DFT results

r2SCAN gives Ba$_2$GaInO$_5$ [Cmc2$_1$] an electric field gradient V$_{zz}$ at In of 6.34 ×10²¹ V/m², an indium electric field gradient (EFG) asymmetry parameter of 0.27, an unsigned quadrupole coupling constant (QCC) of In of 118 MHz, an In NQR frequency ν$_{NQR}$ (highest line) of 19.6 MHz, an electric field gradient V$_{zz}$ at Ga of -5.82 ×10²¹ V/m² and a gallium electric field gradient (EFG) asymmetry parameter of 0.98.
r²SCAN+rVV10 gives AlCs$_2$NaSb$_2$ [Ibam] a nearest-neighbour bond length d(Al–Sb) of 2.75 Å, a nearest-neighbour bond length d(Na–Sb) of 3.16 Å and a nearest-neighbour bond length d(Cs–Sb) of 3.77 Å.
r²SCAN+U predicts that Cl$_2$F$_4$K$_2$W [C2/m] has a DOS effective mass m$_d$* of the conduction band of 13 m_0, an effective DOS N$_c$ (T = 300 K) of 1.2e+21 per cm³, a separation between the lowest conduction band and the next one of the same spin of 0.98 eV, a m$_h$ of 24 m_0, a density-of-states mass m$_d$* for holes of 11 m_0 and an effective density of states for holes at T = 300 K of 8.9e+20 per cm³.
r²SCAN+U+rVV10 gives HgI$_6$NpV [P312] an ab-plane effective electron mass of 12 m_0 and an electron effective mass along [001] of 28 m_0.
r2SCAN predicts that O$_2$Si [C222$_1$] has a silicon 3p occupation number per atom of 0.9, a centroid of the occupied Si 3p PDOS (E$_{VBM}$ = 0) of -4.61 eV, an oxygen 2p occupation number per atom of 5.2 and a centroid of the occupied O 2p PDOS (E$_{VBM}$ = 0) of -2.72 eV.
r²SCAN+U predicts that AsCu$_2$O$_7$V [Cm] has a nearest-neighbour bond length d(V–O) of 1.65 Å, a nearest-neighbour bond length d(As–O) of 1.68 Å and a nearest-neighbour bond length d(Cu–O) of 1.86 Å.
r²SCAN+rVV10 predicts that CeK$_2$TbTe$_4$ [P2/m] has a heat of formation of -1.7 eV per atom.
r2SCAN gives RhSc$_2$Y$_2$ [C2/c] an yttrium 4d occupation number per atom of 2.1, an Y 4d-band center vs. E$_F$ (occupied states) of -1.23 eV, a scandium 3d occupation number per atom of 1.7, a Sc 3d-band center vs. E$_F$ (occupied states) of -1.51 eV, a rhodium 4d occupation number per atom of 8.4 and a Rh 4d-band center vs. E$_F$ (occupied states) of -3.03 eV.
r²SCAN shifted to the HSE06 gap predicts that BaZnZr2N4 [Cmcm] has a long-wavelength refractive index of 2.79, an ε$_∞$ of 7.78, a real part of the complex refractive index at 589 nm of 3.14, an optical birefringence (λ → ∞) of 0.143, an optical birefringence at 589 nm of 0.446 and a direct-transition absorption onset at α = 1 × 10⁴ cm⁻¹ of 1.95 eV.
r2SCAN predicts that Ag$_3$CmS$_3$ [R$\bar{3}$] has a calculated electronic band gap of 1.3 eV.
r2SCAN gives EuS$_3$Zr [Pnma] an average Bader volume of Eu of 19.3 Å³, an average Bader volume of Zr of 12.6 Å³ and an average Bader volume of S of 27.6 Å³.
r2SCAN gives BaCuGeSi$_2$Sr [Fmmm] a free-carrier plasma frequency of 1.62 eV, a root-mean-square Fermi velocity of 4.16 ×10⁵ m/s, a ρ$_0$ × λ of 79.5 ×10⁻¹⁶ Ω m², an ω$_p$,min of 1.22 eV, a maximum Drude plasma frequency of 1.79 eV and a best-axis ρλ of 63.9 ×10⁻¹⁶ Ω m².